Calculated properties

crystal, space group, system, method, strain energy [meV per atom], direction-averaged in-plane stress σ_ip (positive for tension) [GPa]
YClBr₂, "C2/m, monoclinic", +2.25% (001) biaxial strain, DFT (LDA), 3.442, 0.760